bare monoclinic HfO2(-111), surface Hf atom (bonded to 6 O, and to S of the adsorbate; 1.4 Å below the adsorbate-free surface's top heavy atom) beside intact adsorbed thiophene, coverage 0.76 per nm² by r2SCAN ΔSCF on r2SCAN+rVV10 geometries (remark: its lab check passed, but had no case like this; less sure for a transition metal in a compound) => Hf 4f7/2 BE shift from the substrate signal 0.09 eV, Hf 4f7/2 XPS shift due to initial-state effects, measured from the substrate's own peak 0.07 eV, final-state (screening) contribution to the Hf 4f7/2 binding energy shift from the substrate line 0.02 eV